{"formula": "Si₀.₅Ge₀.₅(100)-(2×1) with one H per dimer atom, after taking up 3.3 HF per nm²", "case": "reaction HF(g) → HF(surface, split or whole), surface unit cell of 1.23 nm²", "xc": "HSE06//r2SCAN+rVV10", "remark": "r2SCAN+rVV10 missed its lab check on metals; a rebuilt layer, which a real surface needn't reach; one random arrangement of the alloy", "coverage-averaged reaction energy, 2.4 nm⁻² → this coverage [eV]": -0.75}